Computed values

## MgAl3 (Pm-3m)
r2SCAN meta-GGA results
calculated density: 2.53 g/cm3
energy relative to competing phases: 18 meV per atom
atomization energy per atom: 3.11 eV per atom
total DOS at the Fermi energy: 0.33 per eV per atom

## Fr2CsH3 (Cmcm)
HSE06 hybrid DFT results
calculated smallest direct gap: 3.11 eV

## GaN (gallium nitride) (I432)
r2SCAN meta-GGA results
formation enthalpy: -0.28 eV per atom
measured: GaN (P63mc): formation enthalpy -160 kJ/mol

## La3Al2I4 (P3m1)
r2SCAN meta-GGA results
calculated density: 4.79 g/cm3
energy relative to competing phases: 1 meV per atom
atomization energy per atom: 3.99 eV per atom
total DOS at the Fermi energy: 0.27 per eV per atom

## TiNb5InSb (Pmm2)
r2SCAN meta-GGA results
volume per atom: 18.5 Å³ per atom

## TmN (thulium nitride) (Fm-3m)
r2SCAN+rVV10 results
calculated density: 11.15 g/cm3
measured: density 10.84 g/cm³ (NaCl type)

## MgInAlGeAs4 (I-4)
r2SCAN meta-GGA results
bulk modulus B: 63 GPa

## NaWN2 (P63/mmc)
rev-vdW-DF2 results
calculated density: 8.83 g/cm3
energy relative to competing phases: 29 meV per atom
total DOS at the Fermi energy: 0.70 per eV per atom

## Be2B2O5 (Cc)
r2SCAN meta-GGA results
formation enthalpy: -2.68 eV per atom

## MgZnB24C4 (Imm2), temperature: 300
r2SCAN meta-GGA results
r2SCAN BTE lattice thermal conductivity along c at 300 K: 22.96 W/(m K)
r2SCAN gain in phonon thermal conductivity at 300 K with all elements monoisotopic: 20.9 %

## ordered Hf0.75Ti0.25O2 (-1 1 2) (P-1)
r2SCAN meta-GGA results
specific surface energy: 1.12 J m-2

## GaP3N6 (P1), temperature: 300
r2SCAN meta-GGA results
largest principal value of the r2SCAN BTE lattice thermal conductivity tensor at 300 K: 53.56 W/(m K)
isotopically pure average lattice thermal conductivity at 300 K (r2SCAN, BTE): 49.21 W/(m K)
four-phonon scattering fraction for heat-carrying modes at 300 K from the Boltzmann transport equation with r2SCAN: 4.1 %
κ-weighted median phonon MFP (r2SCAN, BTE, 300 K): 381.8 nm
r2SCAN phonon thermal conductivity in the a direction at 300 K from Boltzmann transport theory: 45.03 W/(m K)
r2SCAN lattice thermal conductivity κ_L in the b direction at 300 K from the phonon Boltzmann equation: 44.94 W/(m K)

## La3Cu3BiAs3 (R3c)
HSE06 hybrid DFT results
calculated bandgap energy: 0.49 eV

## CoCrB2O6 (C2/c)
r2SCAN+U results
maximum local magnetic moment: 2.41 μB
volume magnetization μ_0M: 0.00 T
lowest energy among non-FM spin configurations, referenced to FM: -3 meV per magnetic atom

## Sr3Ti2Si(BO3)6 (P-1)
HSE06, on the structure from r2SCAN, of the electrons alone, at long wavelengths results
birefringence Δn calculated with HSE06: 0.156
n (HSE06): 1.807

## NaCuO2 (sodium cuprate(III)) (C2/m), temperature: 300
Boltzmann equation in PET-MAD, on a structure that the potential relaxed and DFT didn't results
Tr(κ_L)/3 at 300 K (BTE, ML interatomic potential): 17.20 W/(m K)
highest principal lattice thermal conductivity at 300 K from the Peierls–Boltzmann equation with a machine-learned force field: 36.23 W/(m K)
lattice thermal conductivity along the least conductive direction at 300 K (BTE, machine-learned potential): 5.42 W/(m K)
lattice thermal conductivity anisotropy ratio κ_max/κ_min at 300 K (BTE, machine-learned potential): 6.69
isotropic average of κ_l at 300 K in the absence of isotopic disorder (MLFF-based Boltzmann transport calculation): 17.33 W/(m K)
average phonon linewidth-to-frequency ratio at 300 K from the Boltzmann transport equation with a machine-learned interatomic potential: 2.05 %

## Zn5Ga12O2N14 (3 1 0) (Pm)
r2SCAN meta-GGA results
specific surface energy: 1.64 J m-2

## ThPtSn (F-43m)
r2SCAN meta-GGA results
shear modulus: 46 GPa
Young's modulus of elasticity: 122 GPa

## WB2S4 (P-3m1)
r2SCAN+rVV10 results
volume per atom: 15.6 Å³ per atom

## Sn2IrO6 (P42/mnm), temperature: 300, mass of: Sn, mass: 72.6
Boltzmann equation in r2SCAN, with Sn's mass set to 72.6 results
remark: without scattering by spins
r2SCAN Boltzmann-transport lattice thermal conductivity κ_lat at 300 K, averaged over x, y and z, with the mass of one element artificially changed: 32.98 W/(m K)
largest eigenvalue of κ_lat (r2SCAN, phonon BTE, T = 300 K, one element's mass altered): 40.70 W/(m K)
κ_lat along the lowest-conductivity axis (T = 300 K, BTE, r²SCAN, mass of one atomic species changed): 29.13 W/(m K)
κ_lat anisotropy ratio (max/min) at 300 K from the r2SCAN phonon BTE with mass substitution on a single element: 1.40
direction-averaged κ_L at 300 K without isotope scattering (r2SCAN phonon BTE, modified atomic mass for one element): 33.62 W/(m K)
r2SCAN phonon thermal conductivity in the a direction at 300 K from Boltzmann transport theory with one element's mass artificially altered: 29.13 W/(m K)

## LiCaCuGeS4 (Pc)
r2SCAN meta-GGA results
high-frequency relative permittivity: 5.37
frequency of the softest optical mode at the Brillouin-zone center: 58 1/cm
ω_max(Γ) with LO–TO splitting: 437 1/cm

## LuBiCl6 (R3)
GGA-PBEsol results
volume per atom: 32.6 Å³ per atom

## SrZr2N3 (P-3m1)
r2SCAN+rVV10 results
formation enthalpy: -1.78 eV per atom

## K2MnV2O7 (P4_2/mnm)
r2SCAN+rVV10 results
volume per atom: 16.5 Å³ per atom

## Cs12Cu5V6O24 (C2/m)
r2SCAN+U results
calculated bandgap energy: 1.91 eV

## TlYS2 (R-3m)
DD-RSH-CAM with spin-orbit coupling results
calculated minimum direct energy gap less the fundamental gap with the dielectric-dependent range-separated hybrid DD-RSH-CAM: 1.20 eV

## HfBi (Cmcm)
r2SCAN meta-GGA results
volume per atom: 24.6 Å³ per atom

## Ti6Si2B (P-62m)
r2SCAN meta-GGA results
net magnetization: 0.00 μB/atom

## CaNiCuP2 (P4/nmm)
linear response in r2SCAN results
electron-phonon coupling constant λ (r2SCAN): 0.29

## KTaWSi4N8 (Pmm2)
r2SCAN meta-GGA results
calculated density: 5.88 g/cm3
energy relative to competing phases: 21 meV per atom
atomization energy per atom: 6.07 eV per atom

## Re2Al3Si (P4mm)
r2SCAN meta-GGA results
r2SCAN full-QHA average linear CTE at 300 K: 7.3 ×10⁻⁶ K⁻¹
fraction of the positive contribution to thermal expansion canceled by modes with negative Grüneisen parameters at 300 K (r2SCAN): 0.00 %

## PdAuH (P4/mmm)
r2SCAN meta-GGA results
calculated bandgap energy: 0.00 eV